* Mg on Ga's site with added H near the interface of Si3N4 on the polar faces of GaN, interface 1 (Si3N4 on Ga-polar GaN(0001)), 3.2 Å into the GaN: DFT (r2SCAN) (remark: one site in one model; its depth differs with its charge; not checked against measurements) ΔE_rxn for passivation at EF = (EC + EV)/2 of GaN (molecular H2 reservoir, negative = exothermic) -1.21 eV